When the (10-10) surface of SnGe (P63mc) (11.1 Å film, hydrogen-capped) is calculated with rev-vdW-DF2, the VBM depth below vacuum is 4.57 eV.
We ran DFT-PBE on the (11-20) surface of trigonal Ga<sub>2</sub>NAs (P3m1) (5.4 Å thick film) and found that its VBM depth below vacuum is 5.06 eV.
When the (001) surface of B1 CdO (9.4 Å thick film) is calculated with r²SCAN+rVV10, the VBM depth below vacuum is 5.00 eV.
We ran optB88-vdW on an atomically thin sheet of 1T-HfS<sub>2</sub> (number of layers: 2) and found that its VBM depth below vacuum is 6.56 eV.
When the (100) surface of tetragonal LaBiAl<sub>2</sub>O<sub>6</sub> (I-42m) (10.7 Å thick film) is calculated with DFT-PBE, the VBM depth below vacuum is 6.08 eV.
We ran DFT-PBEsol on the (100) surface of orthorhombic TaNbO<sub>5</sub> (Pmn2<sub>1</sub>) (5.8 Å thick film) and found that its VBM depth below vacuum is 6.18 eV.
We ran PBE+D4 on an atomically thin sheet of trigonal BiAlS<sub>3</sub> (P3m1) (1-layer-thick film) (remark: doubtful) and found that its VBM depth below vacuum is 5.09 eV.
In experiments on HgTe (F-43m), the ionisation energy is 5.5 eV (photoelectric threshold). When the (110) surface of cubic HgTe (F-43m) (4.7 Å thick film) is calculated with DFT (LDA), the VBM depth below vacuum is 5.15 eV.